Simulation summary

formula; symmetry; system; theory; remark; result
rhodium germanide Rh5Ge3; #55; -; r2SCAN+D3(BJ)-ATM; -; density of states within about 0.4 eV of the Fermi level 0.505 states/eV per atom
Ti-W compound Ti2W; #164; neutral Ti on the W site, 27-atom supercell; r²SCAN; -; density of states within about 0.4 eV of the Fermi level 1.333 states/eV per atom
Co3Pd2Ni5; Cm; neutral Co-on-Pd antisite (next to 5 Co, 3 Ni and 5 Pd), 30-atom cell; PBEsol; -; "density of states within about 0.4 eV of the Fermi level 1.264 states/eV per atom; spin polarisation near the Fermi level -68.16 %; net spin moment of the cell 28.96 μB; largest spin moment on one atom 1.887 μB"
TaW4S9Te; #160; neutral S monovacancy (site 6 of 9), 45-atom supercell; HSE06; -; density of states within about 0.4 eV of the Fermi level 0.062 states/eV per atom
Gd-Ag-Cu compound GdAgCu4; #216; neutral Ag on the Cu site, 24-atom supercell; HSE06; -; "density of states within about 0.4 eV of the Fermi level 0.364 states/eV per atom; spin polarisation near the Fermi level -12.60 %; net spin moment of the cell 29.85 μB; largest spin moment on one atom 7.140 μB"
La-Cu-Zn compound La4CuZn; #123; neutral La on the Zn site, 24-atom supercell; rev-vdW-DF2; -; density of states within about 0.4 eV of the Fermi level 1.282 states/eV per atom
Sr-Ga-Al compound SrGa2Al6; #123; neutral Al monovacancy (site 3 of 3), 36-atom supercell; LDA; doubtful; density of states within about 0.4 eV of the Fermi level 0.408 states/eV per atom
Ca6InO8; Fm-3m; neutral In-on-Ca antisite, 30-atom cell; HSEsol; -; density of states within about 0.4 eV of the Fermi level 0.296 states/eV per atom